Simulation summary

DFT-r2SCAN run on Ba2MgAg7 in P-4m2, Au_{Mg} center, substitution level 1/4 finished: ΔE_sub = -0.4 eV
DFT-HSE06 run on WTi2Si2C5 in R3m, Ge_{C} center (site 3 of 5), substitution level 1/20 finished: ΔE_sub = 3.8 eV
DFT-PBEsol run on Mg2IrAl3 in R-3m, Ag_{Ir} center, substitution level 1/8 finished: ΔE_sub = 1.8 eV
DFT-r2SCAN run on Be3CdZn2Te6 in P3m1, Br_{Te} center (site 2 of 6), substitution level 1/24 finished: ΔE_sub = 1.1 eV
DFT-r2SCAN run on SnHg3Se4 in I-42m, Li substituting for Hg (site 2 of 2), 1 in 12 finished: ΔE_sub = -2.0 eV
DFT-r2SCAN run on Ir, Y_{Ir} center, substitution level 1/27 finished: ΔE_sub = -0.4 eV
PET-OMat-S (machine-learned potential) run on Ti5NbCo6 in C2/m, Cu substituting for Co (next to 5 Co, 2 Nb and 6 Ti), 1 in 12 finished: ΔE_sub = 0.7 eV
DFT-r2SCAN run on LaNi2Ga in R-3m, Fe_{Ni} center, substitution level 1/16 finished: ΔE_sub = 1.5 eV
DFT-r2SCAN run on NaBiZr2O6 in R3, N substituting for O (4-fold site), 1 in 18 finished: ΔE_sub = 5.1 eV
DFT-r2SCAN run on NbS in P-3m1, Zr substituting for Nb, 1 in 18 finished: ΔE_sub = -1.3 eV
TM run on Sr2Ru2As2N in C2/m, Sb_{As} center, substitution level 1/8 (remark: doubtful: it includes the strain energy of another functional's geometry) finished: ΔE_sub = 0.6 eV
DFT-PBEsol run on ScInTe2 in R3m, Sb_{Te} center (site 1 of 2), substitution level 1/14 finished: ΔE_sub = 1.1 eV